DFT results

DFT-PBEsol predicts that Sn located at the Σ5 (001) twist grain boundary of fcc Rh (one impurity atom per 0.72 nm²) (remark: the same calculation in r2SCAN missed its lab check) has a segregation energy from a substitutional site in bulk Rh (negative if bound) (most stable site) of -0.61 eV.